Within r²SCAN, NaSrCu2P2 (space group P-3m1) is found to have a line resistivity at 8 nm linewidth and 300 K (square cross-section, r2SCAN) of 19.7 micro-ohm cm.

Within r²SCAN, CaYSe2 (space group P4/mmm) is found to have a line resistivity at 8 nm linewidth and 300 K (square cross-section, r2SCAN) of 37.3 micro-ohm cm and a phonon-limited resistivity–density product at 300 K of 120.6 μΩ cm g/cm³.